DFT results

Formula  Symmetry  Method  Formation energy per atom [eV per atom]
TlAl₂PS₆  No. 140  r²SCAN+rVV10  -0.78